Simulation summary

crystal & space group & functional & remark & E − E(P4/mbm) [meV atom⁻¹] \\
\hline
intermetallic Pt₃Al & I4/mcm, #140 & DFT-LDA & doubtful: it includes the strain energy of another functional's geometry & 2.20 \\